First-principles data

orpiment (arsenic trisulfide), 300 K; r2SCAN+rVV10; frequency below which heat is carried (50%): 47 cm-1; frequency below which heat is carried (90%): 99 cm-1
Ca10(PO4)6Te (P-3), at 300 K; DFT-r2SCAN; frequency below which heat is carried (50%): 68 cm-1; frequency below which heat is carried (90%): 234 cm-1
Ba<sub>2</sub>CoO<sub>6</sub>W (Fm-3m), 600 K; r2SCAN+U; frequency below which heat is carried (50%): 74 cm-1; frequency below which heat is carried (90%): 362 cm-1
Ba<sub>6</sub>S<sub>2</sub>SeTe<sub>3</sub> (C2/m), 600 K; r2SCAN+rVV10; frequency below which heat is carried (50%): 37 cm-1; frequency below which heat is carried (90%): 79 cm-1
B<sub>3</sub>Nb<sub>2</sub> (Cmcm), 300 K; DFT-r2SCAN; frequency below which heat is carried (50%): 144 cm-1; frequency below which heat is carried (90%): 202 cm-1
NaRbS (P4/nmm), 300 K; r2SCAN+rVV10; frequency below which heat is carried (50%): 39 cm-1; frequency below which heat is carried (90%): 158 cm-1
KCoO2 (P4/nmm), at 300 K; r2SCAN+U; frequency below which heat is carried (50%): 71 cm-1; frequency below which heat is carried (90%): 339 cm-1
CeHo<sub>3</sub>S<sub>6</sub> (P2<sub>1</sub>/m), 600 K; DFT-r2SCAN; frequency below which heat is carried (50%): 42 cm-1; frequency below which heat is carried (90%): 101 cm-1
IrO2 (P42/mnm), at 600 K; DFT-r2SCAN; frequency below which heat is carried (50%): 133 cm-1; frequency below which heat is carried (90%): 240 cm-1
strontium borophosphate (P3<sub>1</sub>21), 300 K; DFT-r2SCAN; frequency below which heat is carried (50%): 144 cm-1; frequency below which heat is carried (90%): 643 cm-1
CoNbO<sub>6</sub>Sr<sub>2</sub> (Fm-3m), 300 K; r2SCAN+U; frequency below which heat is carried (50%): 136 cm-1; frequency below which heat is carried (90%): 355 cm-1
Sr2MgBiSb (Cmc21), at 300 K; r2SCAN+rVV10; frequency below which heat is carried (50%): 32 cm-1; frequency below which heat is carried (90%): 81 cm-1
VPt3 (Pm-3m), at 300 K; DFT-r2SCAN; frequency below which heat is carried (50%): 75 cm-1; frequency below which heat is carried (90%): 150 cm-1
BaO<sub>6</sub>SnTe (P-31c), 300 K; DFT-r2SCAN; frequency below which heat is carried (50%): 63 cm-1; frequency below which heat is carried (90%): 201 cm-1
CuAu2F8 (P21/c), at 300 K; DFT-r2SCAN; frequency below which heat is carried (50%): 37 cm-1; frequency below which heat is carried (90%): 98 cm-1
Cu<sub>2</sub>NiO<sub>5</sub>Si (C2/m), 300 K; r2SCAN+U; frequency below which heat is carried (50%): 61 cm-1; frequency below which heat is carried (90%): 162 cm-1